{"compound": "Y2FeAl4Ga2", "space_group": "I4/mmm", "method": "DFT (PBEsol)", "formation energy referenced to the Fm-3m phases of Y2FeGa6 and Y2FeAl6 [meV/atom]": 1.433}